Calculations on the (100) surface of Sr₂TiSnO₆ [No. 87] (11.1 Å film) with DFT (LDA) yield an electron affinity χ of 3.92 eV.